Calculated properties

When the (11-20) rhombohedral IrKSe2 surface (space group R-3m) (11.6 Å thin film) is calculated with r2SCAN+SOC, the VBM depth below vacuum is 3.59 eV.